First-principles data

At the r²SCAN+rVV10 level, fcc Al(111) grown on wolframite InNbO4(110) shows a closest atomic contact across the interface of 1.86 Å and an interfacial dipole shift of 0.515 eV. According to r²SCAN+rVV10, cubic ScAl3(100) grown on hexagonal GaS(0001) has a closest atomic contact across the interface of 2.78 Å and an interfacial dipole shift of -0.334 eV.